According to dielectric-dependent PBE0, the interface between Al0.7Ga0.3O1.29N0.14 and 4H-SiC (remark: a learned potential made the glass) has a computed Eg,ins of 5.508 eV.
According to dielectric-dependent PBE0, the interface between ZrO1.71N0.19 and ML MoS2 (remark: a learned potential made the glass; this method failed its lab check) has a computed Eg,ins of 4.736 eV.
According to dielectric-dependent PBE0, amorphous Y0.7Ga0.3O0.91N0.39 on 4H-SiC (remark: a learned potential made the glass) has a computed Eg,ins of 3.938 eV.
At the dielectric-dependent PBE0 level, the interface between MgO and AlGaAs2 (remark: a learned potential made the glass; this method failed its lab check) shows a computed Eg,ins of 5.660 eV.
At the dielectric-dependent PBE0 level, the interface between GaLaO3 and GaN (remark: a learned potential made the glass) shows a computed Eg,ins of 5.276 eV.
According to dielectric-dependent PBE0, the interface between Zr0.8Ta0.2O2.1 and ML WS2 (remark: a learned potential made the glass; this method failed its lab check) has a computed Eg,ins of 5.549 eV.
At the dielectric-dependent PBE0 level, the interface between Al0.5Y0.5O1.29N0.14 and Ge (remark: a learned potential made the glass; this method failed its lab check) shows a computed Eg,ins of 5.481 eV.
At the dielectric-dependent PBE0 level, the interface between Tb0.9Hf0.1O1.55 and Ga2AsP (remark: a learned potential made the glass; this method failed its lab check; 4f levels left out) shows a computed Eg,ins of 5.707 eV.
At the dielectric-dependent PBE0 level, amorphous Ti0.9Ba0.1O1.63N0.18 on 4H-SiC (remark: a learned potential made the glass) shows a computed Eg,ins of 4.134 eV.
At the dielectric-dependent PBE0 level, amorphous La0.9Ga0.1O1.5 on GaN (remark: a learned potential made the glass) shows a computed Eg,ins of 5.210 eV.
According to dielectric-dependent PBE0, the interface between Ho0.8Sn0.2O1.6 and 4H-SiC (remark: a learned potential made the glass; 4f levels left out) has a computed Eg,ins of 4.774 eV.
At the dielectric-dependent PBE0 level, the interface between Al0.6Ge0.4O1.7 and GaN (remark: a learned potential made the glass) shows a computed Eg,ins of 6.772 eV.
At the dielectric-dependent PBE0 level, the interface between La0.7Ta0.3O1.8 and Ge (remark: a learned potential made the glass; this method failed its lab check) shows a computed Eg,ins of 5.670 eV.
At the dielectric-dependent PBE0 level, the interface between Ta0.8Ba0.2O2.2 and SiGe3 (remark: a learned potential made the glass; this method failed its lab check) shows a computed Eg,ins of 5.702 eV.
According to dielectric-dependent PBE0, amorphous Zr0.9Hf0.1O2 on monolayer MoTe2 (remark: a learned potential made the glass; this method failed its lab check) has a computed Eg,ins of 5.576 eV.
At the dielectric-dependent PBE0 level, the interface between PrTaO4 and GaN (remark: a learned potential made the glass; 4f levels left out) shows a computed Eg,ins of 5.961 eV.
At the dielectric-dependent PBE0 level, the interface between Ta0.9Y0.1O2.4 and ML WS2 (remark: a learned potential made the glass; this method failed its lab check) shows a computed Eg,ins of 5.567 eV.
According to dielectric-dependent PBE0, amorphous BeO on GaN (remark: a learned potential made the glass) has a computed Eg,ins of 8.335 eV.
According to dielectric-dependent PBE0, the interface between Hf0.8P0.2O2.1 and GaN (remark: a learned potential made the glass) has a computed Eg,ins of 6.957 eV.
According to dielectric-dependent PBE0, the interface between Ba0.9La0.1O1.05 and GaN (remark: a learned potential made the glass) has a computed Eg,ins of 3.866 eV.
According to dielectric-dependent PBE0, amorphous Hf0.7Sm0.3O1.85 on 4H-SiC (remark: a learned potential made the glass; 4f levels left out) has a computed Eg,ins of 6.035 eV.
According to dielectric-dependent PBE0, the interface between LaO0.91N0.39 and GaSb (remark: a learned potential made the glass; this method failed its lab check) has a computed Eg,ins of 2.800 eV.
According to dielectric-dependent PBE0, the interface between Zr0.6Ta0.4O2.2 and 4H-SiC (remark: a learned potential made the glass) has a computed Eg,ins of 5.487 eV.
At the dielectric-dependent PBE0 level, the interface between Be0.7Mg0.3O and GaN (remark: a learned potential made the glass) shows a computed Eg,ins of 7.366 eV.